We ran r2SCAN on heavily doped AlSb (F-43m) with 1.56% substitution of Sb by Ge ([Ge] = 2.7×10²⁰ cm⁻³) (periodically arranged neutral impurities, cell dimensions from r2SCAN+rVV10 for the undoped crystal, no spin-orbit interaction) (remark: not checked against measurements) and found that its depth of the Fermi level below the VBM (pristine host, same hole density, compensating jellium) is 0.110 eV.